| Crystal | Space group | Method | ΔEf [eV atom⁻¹] |
|---|---|---|---|
| O6Sc2SnSr | R32 | PBEsol | -2.77 |
| ordered InP0.8As0.2 | I-4 | PBE | -0.26 |
| AsCHf2 | R-3m | PBE | -0.95 |
| As4Mg2SiSn | I-4 | rev-vdW-DF2 | -0.27 |